First-principles data

Within rVV10, C$_{18}$H$_{18}$Cl$_2$N$_2$O$_2$ in P$\bar{1}$ is found to have a theoretical smallest direct gap of 2.778 eV.

germanium diselenide in Fdd2 (+2.4% (100) biaxial strain, out-of-plane dimension fixed) was studied in PBEsol, where its theoretical smallest direct gap equals 1.516 eV. Experiment gives unstrained GeSe2 (P21/c) a band gap of 2.5 eV (crystalline).

strontium silver sulfide (SrAg$_2$S$_2$) in I4/mmm was studied in HSE06, where its theoretical smallest direct gap equals 1.712 eV.

Within evGW0@r²SCAN, Ba3ZrTi2O9 in Amm2 (-0.5% biaxial strain in the (001) plane) is found to have a theoretical smallest direct gap of 4.004 eV.

Within TPSSh, BaSr3SeTe3 in Amm2 (-2% biaxial strain in the (010) plane) is found to have a theoretical smallest direct gap of 2.239 eV.

Within r²SCAN+D3(BJ), C$_4$H$_4$TlI$_3$N$_2$ in P$\bar{1}$ (+1.5% axial strain in the [010] direction) is found to have a theoretical smallest direct gap of 2.213 eV.

Within r²SCAN0, Sr$_2$Cu$_2$ZnO$_2$S$_2$ in I4/mmm is found to have a theoretical smallest direct gap of 3.419 eV.

Within LDA, C$_{10}$H$_6$O$_6$ in C2/c is found to have a theoretical smallest direct gap of 2.509 eV.